DFT results

When Ge3Si5 in Pmm2 is calculated with GFN1-xTB (tight binding), the wavenumber of the lowest-lying optical phonon at the Brillouin zone centre (negative if imaginary) is 70.15 1/cm.